Compound; Symmetry; System; Method; Strain component in the direction normal to (0001) [%]
LiCaAlF6; P-31c; -1% biaxial strain in the (0001) plane; PBE; 0.936
InGaSe2; P3m1; -0.75% isotropic strain within the (0001) plane; r2SCAN+D3(BJ); 0.505
In2GaAlO6; P-6m2; -3% biaxial strain in the (0001) plane; PBE; 2.610
Hf8C5; R-3m; +1% biaxial strain in the (0001) plane; r2SCAN; -0.535